First-principles data

formula, space group, theory, remark, ΔE_mix vs. I-42m Cs₂NaTaSe₄ and I-42m Cs₂NaTaTe₄ [meV per atom]
Cs₂NaTaTe₂Se₂, #5, HSE06, doubtful: it includes the strain energy of another functional's geometry, -3.369